Simulation summary

DFT-r2SCAN gives Ta3RhGe2C [P3m1] a density of 12.68 g/cm³, an energy above competing phases of 246 meV/atom, a cohesive energy of 6.71 eV/atom and a states at Fermi level of 0.62 per eV per atom. DFT-r2SCAN predicts that Al4OsCoLa2 [P21/m] has a density of 6.61 g/cm³, an energy above competing phases of 72 meV/atom, a cohesive energy of 4.85 eV/atom and a states at Fermi level of 0.41 per eV per atom.